| compound | space group | method | result |
|---|---|---|---|
| C₄S₃Cl₄ | No. 2 | r2SCAN+rVV10 shifted to the HSE06 gap | static index of refraction (electronic only) 2.00; high-frequency dielectric constant 3.99; RI at 589 nm 2.09; long-wavelength birefringence 0.292; Δn at 589 nm 0.383; Abbe's number 13 |
| SnAg₄Se₅ | No. 87 | HSE06 hybrid DFT | calculated band-gap energy 0.0 eV |